Calculated properties

SevenNet-l3i5 (machine-learned potential) predicts that ordered Nb3Mo0.5W0.5 (Cmmm, orthorhombic) has an alloy formation enthalpy from the P4/mmm parent compounds Nb3Mo and Nb3W of 2.892 meV atom⁻¹.